Computed values

Formula, Symmetry, System, Method, Remark, Result
Cu2CaO4, "Pmna, orthorhombic", -, SevenNet-0+D3(BJ) (machine-learned potential), -, shear modulus (Hill average) 29.02 GPa; Young's modulus (Hill average) 77.57 GPa; Poisson's ratio (Hill average) 0.337
GaAu2BaSi(1 0 0) slab, "P4/nmm, tetragonal", 4.5 Å thick film, HSE06, doubtful: it includes the strain energy of another functional's geometry, surface energy 0.62 J/m2
Pd5BiSe2, I4/mmm, -, LDA, -, theoretical band gap 0.00 eV
ordered CuAlS0.5Se1.5, "C2, monoclinic", "Co_Cu defect, dopant: Co, 25%", PBEsol, -, net spin moment of the cell 2 μB; largest spin moment on one atom 1.626 μB
HfNbCSn(10-10) slab, "P63mc, hexagonal", 8.4 Å thick film, HSE06, doubtful: it includes the strain energy of another functional's geometry, surface energy 2.46 J/m2
Mo2TaTi(0 0 1) slab, "Cmcm, orthorhombic", 9.0 Å thick film, PBEsol, -, density of states within about 0.2 eV of the Fermi level 0.987 states/eV per atom
PdAg3Ca3Sr, "Pmm2, orthorhombic", -, PBEsol, doubtful, energy of mixing from SrCa3Pd4 and SrCa3Ag4 in the P4/mmm structure -4.050 meV/atom
Ni5Fe(1 1 0) slab, "P4/mmm, tetragonal", 6.9 Å thick film, SOGGA, -, density of states within about 0.2 eV of the Fermi level 1.435 states/eV per atom; spin polarisation near the Fermi level -77.06 %; largest spin moment on one atom 3.033 μB
Cr2TiTe5S, "Cm, monoclinic", -, rVV10, -, density 5.838 g/cm³; mean distance to the nearest neighbour 2.602 Å; lattice constant a 14.41 Å; lattice constant b 3.757 Å; lattice constant c 9.011 Å; β of the conventional cell 106.5 °
ordered In0.2Al0.8As0.4Sb0.6, "Cm, monoclinic", -, MS2, doubtful: it includes the strain energy of another functional's geometry, formation energy -0.30 eV/atom
NbMoCo4, P-3m1, "(10-10) surface, 8.1 Å film", HSEsol, doubtful, magnetic moment 1.16 μB/atom
ordered Ta0.5Nb0.5C, "I41/amd, tetragonal", -, vdW-DF, doubtful: it includes the strain energy of another functional's geometry, formation energy -0.68 eV/atom